DFT results

Formula  Space group  Case  Theory  Remark  Result
Mo  -  germanium dissolved at low concentration  DFT-r2SCAN  it replaces Mo  solution energy relative to the elemental solute -0.02 eV; solution energy at the solubility limit 0.60 eV; volume change -1.7 Å³ per solute atom; E_bind of the solute with its most strongly bound neighboring vacancy 0.31 eV
B2Rh5Sc2Zn  No. 127  hafnium dissolved at low concentration  DFT-r2SCAN  it replaces Sc; with a chemical potential of -2.9 eV for the replaced atom  solution energy relative to the elemental solute -2.83 eV
chalcopyrite As2CdSn  -  copper dissolved at low concentration  r²SCAN+rVV10  it replaces Cd; with a chemical potential of -0.52 eV for the replaced atom  solution energy relative to the elemental solute 0.41 eV
AlCV2 MAX phase  -  silver dissolved at low concentration  DFT-r2SCAN  it replaces Al; with a chemical potential of -0.67 eV for the replaced atom  solution energy relative to the elemental solute 0.74 eV
Hf2InC MAX phase  P63/mmc  dilute Mg solute  DFT-r2SCAN  it replaces In; with a chemical potential of -0.94 eV for the replaced atom  solution energy relative to the elemental solute 0.10 eV
BCo2  No. 140  platinum dissolved at low concentration  DFT-r2SCAN  it replaces Co; with a chemical potential of 0.0 eV for the replaced atom  solution energy relative to the elemental solute 0.66 eV
Mn6ScSn6  No. 191  silicon dissolved at low concentration  DFT-r2SCAN  it replaces Sn; with a chemical potential of -0.03 eV for the replaced atom  solution energy relative to the elemental solute -0.29 eV
kotulskite (PdTe)  P63/mmc  dilute Cu solute  DFT-r2SCAN  it replaces Pd; with a chemical potential of -0.49 eV for the replaced atom  solution energy relative to the elemental solute 0.17 eV
AlFe2Mn  No. 107  tellurium dissolved at low concentration  DFT-r2SCAN  it replaces Al; with a chemical potential of -0.63 eV for the replaced atom  solution energy relative to the elemental solute 0.93 eV
orthorhombic B2Ru  -  dilute Ru-site Ti (TiRu)  DFT-r2SCAN  with a chemical potential of -0.94 eV for the replaced atom  solution energy relative to the elemental solute -1.93 eV
β-SiZr  -  dilute Si-site B (BSi)  DFT-r2SCAN  with a chemical potential of -1.24 eV for the replaced atom  solution energy relative to the elemental solute -0.44 eV
rock salt AsY  No. 225  silicon dissolved at low concentration  DFT-r2SCAN  it replaces As; with a chemical potential of -3.63 eV for the replaced atom  solution energy relative to the elemental solute -0.95 eV